According to HSE06 ΔSCF on r2SCAN+rVV10 geometries, a surface Si atom (bonded to 3 Si, and to Ta of the adsorbate; 0.2 Å below the adsorbate-free surface's top heavy atom) beside intact adsorbed Ta(NtBu)(NEt2)3 on bare Si(100), with buckled dimers (p(2×2)) (coverage 0.42 per nm²) (remark: its lab check passed, but had no case like this; at best metastable, as a reacted form is lower) has a core-level Si 2p3/2 binding energy (from the vacuum level of the adsorbate-free surface, calibrated to one measured line) of 103.66 eV and a core-level Si 2p3/2 binding-energy shift (relative to the substrate's own line) of -0.63 eV.

According to HSE06 ΔSCF on r2SCAN+rVV10 geometries, a surface Si atom (bonded to O, Si and Ge, and to O of the adsorbate; 1.3 Å below the adsorbate-free surface's top heavy atom) beside reacted N2O (split into N2 (with no bond to the surface) and O (on Si)) on Si<sub>0.5</sub>Ge<sub>0.5</sub>(100) with Si–OH and Ge–H on every dimer, alternating sides along the dimer row (coverage 0.82 per nm²) (remark: one random arrangement of the alloy; other products may be lower) has a core-level Si 2p3/2 binding energy (from the vacuum level of the adsorbate-free surface, calibrated to one measured line) of 105.34 eV and a core-level Si 2p3/2 binding-energy shift (relative to the substrate's own line) of 1.60 eV.

According to PBEsol ΔSCF on r2SCAN+rVV10 geometries, a surface Si atom (bonded to 4 N, and to N of the adsorbate; 1.5 Å below the adsorbate-free surface's top heavy atom) beside intact adsorbed pyridine on amorphous Si<sub>3</sub>N<sub>4</sub> surface with F and NH densities of 4.3 and 4.3 nm⁻², respectively (coverage 0.86 per nm²) (remark: its lab check passed, but had no case like this; one small patch, and a learned potential made the glass; the surface is metastable, as it has a lower form) has a core-level Si 2p3/2 binding energy (from the vacuum level of the adsorbate-free surface, calibrated to one measured line) of 106.97 eV and a core-level Si 2p3/2 binding-energy shift (relative to the substrate's own line) of 0.11 eV.

At the HSE06 ΔSCF on r2SCAN+rVV10 geometries level, a Si atom (in I3Si; bonded to 3 I, and to O of the surface) of reacted SiI4 (split into I3Si (on O) and I (on Hf)) on a-HfO<sub>2</sub> with OH coverage of 6.7 nm⁻² (coverage 0.84 per nm²) (remark: its lab check passed, but had no case like this; one small patch, and a learned potential made the glass; other products may be lower) shows a core-level Si 2p3/2 binding energy (from the vacuum level of the adsorbate-free surface, calibrated to one measured line) of 107.02 eV.